Computed values

HSE predicts that Na2NiF6 (P321) has an E_form of -2.3 eV per atom.